compound  case  method  remark  core-level Hf 4f7/2 binding-energy shift (relative to the substrate's own line) [eV]
bare, unpassivated (001) surface of the monoclinic polymorph of HfO₂  surface Hf atom (bonded to 5 O, and to O of the adsorbate; 0.9 Å below the adsorbate-free surface's top heavy atom) beside reacted acetic acid (split into C2H3O (on Hf and O) and OH (on Hf)), coverage = 0.95/nm2  PBEsol ΔSCF on r2SCAN+rVV10 geometries  its lab check passed, but had no case like this; the surface is metastable, as it has a lower form; other products may be lower; less sure for a transition metal in a compound  -0.08